[DFT (r2SCAN)] RbNa2AuO2 (rubidium sodium gold oxide) (Pnnm): CBM effective mass = 0.80 m0
[r2SCAN+rVV10] C17H19NO2S (Cc): V/N = 9 Å³/atom
[DFT (r2SCAN)] LaNi2Si (lanthanum nickel silicide) (R-3m): La 5d orbital occupancy per atom = 2.2, barycentre of the filled part of the La 5d band referenced to the Fermi energy = -2.43 eV, La 4f orbital occupancy per atom = 0.2, barycentre of the filled part of the La 4f band referenced to the Fermi energy = -1.75 eV, Ni 3d orbital occupancy per atom = 8.9, barycentre of the filled part of the Ni 3d band referenced to the Fermi energy = -2.16 eV
[DFT (r2SCAN)] Mg5InGa2 (Imm2): spectral width of the hyperbolic regime = 0.00 eV, interband ε2 averaged over 800–2500 nm = 58